PBEsol on rescaled r2SCAN geometries run on cubic tungsten mononitride [Pm3̄m], Br at a vacancy trap on the N sublattice, Br coordinated by 4 W and 8 N (remark: not checked against measurements; the lowest interstitial has a host atom off its site, which may take a high barrier to reach; in the undisturbed crystal it would dissolve less, bind to vacancies much more strongly and perhaps move faster; the small cell strains the interstitial, raising its energy; the small cell strains the trapped impurity, raising its energy) finished: binding energy of interstitial Br to the vacancy (positive if they attract, without zero-point energy) = 2.84 eV, binding energy of interstitial Br to the vacancy (positive if they attract, with zero-point energy from r2SCAN) = 2.84 eV
PBEsol on rescaled r2SCAN geometries run on cubic tantalum [Im3̄m], Br–vacancy complex, bromine with 11 Ta in its first coordination shell (remark: not checked against measurements) finished: binding energy of interstitial Br to the vacancy (positive if they attract, without zero-point energy) = 5.18 eV, binding energy of interstitial Br to the vacancy (positive if they attract, with zero-point energy from r2SCAN) = 5.21 eV
r2SCAN+rVV10 on rescaled r2SCAN geometries run on tetragonal Ru₂Al₃ [I4/mmm], Br at a vacancy trap on the Al sublattice, energetically preferred site on the aluminum sublattice, bromine adjacent to 5 Ru and 5 Al (remark: not checked against measurements; the small cell strains the interstitial, raising its energy) finished: binding energy of interstitial Br to the vacancy (positive if they attract, without zero-point energy) = 6.20 eV, binding energy of interstitial Br to the vacancy (positive if they attract, with zero-point energy from r2SCAN) = 6.21 eV
RPBE on rescaled r2SCAN geometries run on cubic platinum dialuminide [Fm3̄m], Br at a vacancy trap on the Al sublattice, Br coordinated by 4 Pt and 6 Al (remark: not checked against measurements; the lowest interstitial has a host atom off its site, which may take a high barrier to reach; in the undisturbed crystal it would dissolve less, bind to vacancies much more strongly and perhaps move faster) finished: binding energy of interstitial Br to the vacancy (positive if they attract, without zero-point energy) = 0.94 eV, binding energy of interstitial Br to the vacancy (positive if they attract, with zero-point energy from r2SCAN) = 0.93 eV
r2SCAN+rVV10 on rescaled r2SCAN geometries run on hexagonal tantalum nitride [P6̄m2], Br at a vacancy trap on the N sublattice, Br coordinated by 6 Ta and 8 N (remark: not checked against measurements; the small cell strains the interstitial, raising its energy) finished: binding energy of interstitial Br to the vacancy (positive if they attract, without zero-point energy) = 8.68 eV, binding energy of interstitial Br to the vacancy (positive if they attract, with zero-point energy from r2SCAN) = 8.68 eV
RPBE on rescaled r2SCAN geometries run on cubic ruthenium aluminide [Pm3̄m], Br at a vacancy trap on the Ru sublattice, Br coordinated by 8 Al and 6 Ru (remark: not checked against measurements; the small cell strains the interstitial, raising its energy) finished: binding energy of interstitial Br to the vacancy (positive if they attract, without zero-point energy) = 4.94 eV, binding energy of interstitial Br to the vacancy (positive if they attract, with zero-point energy from r2SCAN) = 4.98 eV